| Formula | Space group | Functional | Remark | Result |
|---|---|---|---|---|
| Cd3HgS4 | P3m1 | HSE06 hybrid DFT | - | computed smallest direct gap 1.537 eV |
| ScCoPtAg | Pmmm | HSE06 hybrid DFT | doubtful: the cell and its end members may not have kept one structure | energy of mixing from ScPt2Ag and ScCo2Ag in the P4/mmm structure -2.371 meV/atom |